| compound | system | theory | remark | minimum nonbonded H(ads)···O(surf) distance [Å] |
|---|---|---|---|---|
| MgCp2 adsorbed on 4H-SiC(0001), with one OH on each top Si atom | coverage 1.02 per nm², intact | r2SCAN+rVV10 | an idealized termination | 2.42 |